crystal; symmetry; system; method; result
LiSr2NS; P4/mmm; cell parameters taken from LiCa2NS; DFT (PBEsol); density of states within about 0.2 eV of the Fermi level 0.115 states/eV per atom
delta-WN; P-6m2; +0.75% shear strain between [0001] and [1-100]; r2SCAN meta-GGA; "density of states within about 0.2 eV of the Fermi level 0.492 states/eV per atom; mean Fermi velocity 7.374 10⁵ m/s; energy relative to the unstrained cell 0.213 meV/atom; shear stress 0.910 GPa"
Nb3VSi2C2; P3m1; cell parameters taken from Nb3VGa2C2; TPSS; density of states within about 0.2 eV of the Fermi level 0.581 states/eV per atom
yttrium rhodium cobalt phosphide YRhCoP2; I-4m2; cell parameters taken from CaRhCoP2; r2SCAN meta-GGA; "density of states within about 0.2 eV of the Fermi level 0.335 states/eV per atom; spin polarisation near the Fermi level 5.09 %; largest spin moment on one atom 1.234 μB"